According to AM05, MnCu4Hg5 in P4/mmm (+2.4% biaxial strain in the (001) plane) has a net magnetization of 0.4 μB per atom.
At the r2SCAN meta-GGA level, Fe2Co5Ni5 in C2/m (+1% biaxial strain in the (010) plane, other dimensions held) shows a net magnetization of 1.5 μB per atom.
At the r2SCAN-L level, tetragonal B4 Fe4 Pd1 Pt1 in P4/m, #83 (ferromagnetic (001) sheets with alternating magnetization) shows a net magnetization of 0.0 μB per atom.
At the r2SCAN meta-GGA level, CuAl2O4 in Fd-3m (+0.5% uniaxial strain along [001]) shows a net magnetization of 0.1 μB per atom.
At the HSE03 level, tetragonal Fe1 Ni1 Pd2 in P4/mmm, #123 ((001) biaxial strain, ε = +2%) shows a net magnetization of 1.3 μB per atom.
According to DFT-LDA, MoRuIrO6 in P3m1 (-2.4% biaxial strain in the (0001) plane) has a net magnetization of 0.2 μB per atom.
According to DFT-LDA, MgCdCo2O4 in Cmmm has a net magnetization of 0.7 μB per atom.
According to DFT (PBEsol), Cd4La3GdPd8 in R-3m has a net magnetization of 0.4 μB per atom.